DFT results

When a P atom (bonded to 3 O and C) of intact adsorbed BuPO3H2 on adsorbate-free Cu (111) facet (coverage 0.67 per nm²) is calculated with PBEsol ΔSCF on r²SCAN+rVV10 geometries (remark: not checked against measurements), the core-level P 2p3/2 binding-energy shift (relative to P bonded to 3 O and C in gaseous BuPO3H2, after adding the adsorbate-free surface's work function) is -0.58 eV.
When a P atom (bonded to 3 Cl, and to Ir of the surface) of intact adsorbed PCl3 on adsorbate-free Ir (111) facet (coverage 0.98 per nm²) is calculated with PBEsol ΔSCF on r²SCAN+rVV10 geometries (remark: not checked against measurements; at best metastable, as a reacted form is lower), the XPS chemical shift of P 2p3/2 vs. P bonded to 3 Cl in PCl₃(g) (adsorbate-free surface work function added) is -1.85 eV.